First-principles data

| Crystal | Space group | Method | Density of states within about 0.2 eV of the Fermi level [states/eV per atom] | Mean Fermi velocity [10⁵ m/s] | Shear modulus (Hill average) [GPa] | Young's modulus (Hill average) [GPa] | Elastic constant C11 [GPa] | Elastic constant C12 [GPa] |
|---|---|---|---|---|---|---|---|---|
| Pd2GeSi | Fm-3m | DFT-PBEsol | 0.398 | 8.354 | 25.06 | 71.42 | 183.7 | 146.3 |